Simulation summary

Crystal	Space group	Theory	Volume [Å^3/atom]
Co2PtNiAl2	P-4m2	PET-OMat-S (machine-learned potential)	14
Cd2 Mg3 O5	C2/m	PBEsol	11
half-Heusler NbRuSb	-	r²SCAN	19
Al1 In5 Sb6	P-4m2	PBEsol	34